{"formula": "Cd2AgZn", "sg": "Fm-3m, No. 225", "xc": "RPBE", "calculated VBM–CBM gap [eV]": 0.00}
{"formula": "ordered W0.5Mo0.5O3", "sg": "Pmm2, No. 25", "xc": "DFT-LDA", "formation energy [eV per atom]": -2.46}